crystal & space group & system & theory & result \\
\hline
BaSrEuBiO6 & P-1 & - & r2SCAN & magnitude of the Sr quadrupole coupling constant 45.0 MHz; Sr NQR frequency ν$_{NQR}$ (highest line) 7.48 MHz \\
SrSn(AsO$_{4}$)$_{2}$ & C2/m, No. 12 & - & HSE06 & theoretical electronic band gap 4.63 eV \\
K2NaTlAs2 & Ibam & - & r2SCAN+rVV10 & 3p orbital population per K atom (occupied states) 6.0; mean energy of the filled potassium 3p states measured from the valence band edge -14.63 eV; 6s orbital population per Tl atom (occupied states) 1.3; mean energy of the filled thallium 6s states measured from the valence band edge -6.29 eV; 6p orbital population per Tl atom (occupied states) 1.8; 4s orbital population per As atom (occupied states) 1.7 \\
TiNb$_{2}$B$_{6}$ & P6/mmm, No. 191 & - & r2SCAN & ε$_{2}$ at 3 eV excluding the intraband (Drude) term 11; ε$_{2}$ at 5 eV excluding the intraband (Drude) term 10 \\
MgAl$_{2}$Te$_{4}$ & P$\bar{4}$2m, No. 111 & - & r2SCAN+rVV10 shifted to the HSE06 gap & theoretical excess of the optical onset over the energy gap 0.16 eV; lowest photon energy with direct absorption coefficient α$_{dir}$ ≥ 10 μm⁻¹ 3.43 eV; α at 589 nm (direct transitions only) 0.00 per μm; ideal solar cell efficiency η (thickness L = 0.5 μm, direct absorption) 11.7 % \\
Tl$_{2}$MoBr$_{6}$ & I4/m, No. 87 & - & r2SCAN+U+rVV10 & ⟨V$_{Bader}$⟩(Tl) 30.8 Å3; ⟨V$_{Bader}$⟩(Mo) 13.7 Å3; ⟨V$_{Bader}$⟩(Br) 32.8 Å3 \\
Rb$_{2}$Au$_{2}$PaTe$_{4}$ & C2/m, No. 12 & - & r2SCAN+rVV10 & electron effective mass m$_{e}$* along the b direction 7.7 m0 \\
HfGaAl & Cmmm, No. 65 & - & r2SCAN & ε$_{2}$ at 0.5 eV excluding the intraband (Drude) term 56; ε$_{2}$ at 0.75 eV excluding the intraband (Drude) term 38; ε$_{2}$ at 1 eV excluding the intraband (Drude) term 32; ε$_{2}$ at 1.25 eV excluding the intraband (Drude) term 29; ε$_{2}$ at 1.5 eV excluding the intraband (Drude) term 26; ε$_{2}$ at 2 eV excluding the intraband (Drude) term 23 \\
VCo$_{4}$Pt & P6/mmm, No. 191 & - & r2SCAN & formation energy from the elements -0.09 eV per atom \\
Ca2Ge2Sb & P4/mbm & 121Sb Mössbauer spectrum & r2SCAN+rVV10 & δ$_{IS}$ (Sb, rel. to InSb) -2.49 mm/s; Sb Mössbauer quadrupole coupling constant e²qQ 15.69 mm/s; antimony electric field gradient (V$_{zz}$) -35.8 ×10²¹ V/m²; Sb-site field-gradient asymmetry parameter 0.00 \\
Sc3CuS & Cmcm & - & r2SCAN & partial DOS of Sc 3d states at E$_{F}$ per eV and Sc atom 0.76; partial DOS of Cu 3d states at E$_{F}$ per eV and Cu atom 0.075; partial DOS of S 3p states at E$_{F}$ per eV and S atom 0.032 \\
SrCrC & P4/nmm, No. 129 & - & r2SCAN+rVV10 & ε$_{2}$ at 3 eV excluding the intraband (Drude) term 5.7; ε$_{2}$ at 5 eV excluding the intraband (Drude) term 5.0 \\
Mn$_{2}$PtCu & I$\bar{4}$m2, No. 119 & - & r2SCAN & V/N 13.8 Å³/atom \\
MgIn$_{3}$Bi$_{2}$ & I4$_{1}$/amd, No. 141 & - & r2SCAN+rVV10 & formation energy from the elements -0.04 eV per atom \\
Ag$_{2}$SbS$_{3}$ & Immm, No. 71 & - & r2SCAN & formation energy from the elements -0.17 eV per atom \\
YHfGe & I4/mmm & - & r2SCAN & N(E$_{F}$) including spin-orbit coupling 0.66 per eV per atom \\